DFT results

Task: estimate the r2SCAN meta-GGA result for FrNbF6 [R-3].
Answer: computed bandgap energy 6.10 eV